DFT results

cubic In$_{2}$O$_{3}$, Co atom occupying an In lattice site, charge +1, spin 1/2, on the In site with 6 O at a mean 2.18 Å, about S6 symmetry, nucleus: In with 6 O at 2.11 to 2.22 Å, 3.82 Å from the atom with the most spin, mean of 6 alike
functional: HSE
remark: the isotropic part lacks core polarization
principal ¹¹⁵In hyperfine coupling constant of smallest magnitude: 33.6 MHz
A(¹¹⁵In) principal value (second largest in magnitude): 33.9 MHz
principal ¹¹⁵In hyperfine coupling constant of largest magnitude: 35.8 MHz

ZnGaInO$_{4}$ (space group P2/m), vacant O site neighboring a vacant In site, Ga and Zn ordered in rows, charge 0, spin 1/2, on the In site with 6 O at a mean 2.19 Å and the O site with 3 In and 1 Zn at a mean 2.12 Å, about Cs symmetry, nucleus: In with 6 O at 2.09 to 2.26 Å, 2.22 Å from the atom with the most spin, mean of 2 alike
functional: HSE
remark: the isotropic part lacks core polarization
principal ¹¹⁵In hyperfine coupling constant of smallest magnitude: -76.9 MHz
A(¹¹⁵In) principal value (second largest in magnitude): -77.9 MHz
principal ¹¹⁵In hyperfine coupling constant of largest magnitude: -83.9 MHz